First-principles data

According to r²SCAN+rVV10 with HSE06 band edges, cubic ZnTe(110) on a cubic BaSnO$_3$(110) substrate, coincidence cell 4 has a valence offset (film less substrate) of 2.07 eV and a conduction offset (film less substrate) of 1.52 eV.